First-principles data

Within revPBE+D3(BJ), a 2D sheet of Ge$_{4}$H is found to have an ionization potential (IP) of 4.36 eV.
A 2D sheet of SnPtSe$_{4}$ (C2/m) (1-layer-thick film) was studied in vdW-DF, where its ionization potential (IP) equals 5.81 eV.
Within HSE06@PBE, the Zn$_{2}$Te$_{3}$O$_{8}$(001) surface (C2/c) (d$_{slab}$ = 5.8 Å) is found to have an ionization potential (IP) of 7.06 eV.
The (11-20) surface of GaAlAsSb (R3m) (4.2 Å film) was studied in r2SCAN, where its ionization potential (IP) equals 5.40 eV.
the α-lithium metaborate(010) surface (d$_{slab}$ = 8.7 Å) was studied in r2SCAN, where its ionization potential (IP) equals 6.72 eV.
In the lab, SnO (P4/nmm) shows an ionisation energy of 4.65 eV (film, p-type, measured in air, photoelectron spectroscopy in air). A 2D sheet of tetragonal stannous oxide (3 layers thick) was studied in rev-vdW-DF2, where its ionization potential (IP) equals 4.54 eV.
A 2D sheet of As$_{2}$Se$_{2}$S was studied in r2SCAN, where its ionization potential (IP) equals 5.85 eV.
A sheet of ZnTiAs2S8 (C2) (2 layers) was studied in rev-vdW-DF2, where its ionization potential (IP) equals 6.08 eV.
Within PBEsol, the chalcopyrite copper indium ditelluride(110) surface (d$_{slab}$ = 8.7 Å) is found to have an ionization potential (IP) of 4.73 eV.
The (100) face of hafnium germanate (HfGeO$_{4}$) (Cmmm) (d$_{slab}$ = 6.6 Å) was studied in optB86b-vdW, where its ionization potential (IP) equals 8.24 eV.
Within MS2, the ZrSnSe$_{4}$(110) surface (Imma) (d$_{slab}$ = 8.2 Å) is found to have an ionization potential (IP) of 6.08 eV.
A 2D sheet of HfSnS$_{2}$Se$_{2}$ (Pm) (1-layer-thick film) was studied in HSE06 (remark: doubtful: the step to a band edge, which was taken from another method's bands, may not hold here), where its ionization potential (IP) equals 6.56 eV.
Within PBEsol, the ferroelectric lithium metatantalate(11-20) surface (R3c) (d$_{slab}$ = 7.7 Å) is found to have an ionization potential (IP) of 7.06 eV.
Within HSE06, the (110) surface of TiSnS4 (Imma) (5.1 Å film) is found to have an ionization potential (IP) of 6.66 eV.
The (100) surface of ZrO2 (Pca21) (10.6 Å film) was studied in HSE06@PBE, where its ionization potential (IP) equals 8.33 eV.
Within PBE+D3(BJ), a sheet of InGaO2 (R3m) (1 layer) (remark: doubtful) is found to have an ionization potential (IP) of 6.34 eV.